Calculated properties

At the DFT-r2SCAN level, NiAl (CsCl-type) Σ7(321)[-111] STGB with W substituted for Al (solute coverage of 1.09 nm⁻²) (remark: not checked against measurements) shows a most-stable-site segregation energy, bulk NiAl same-site reference, negative when bound of -0.44 eV.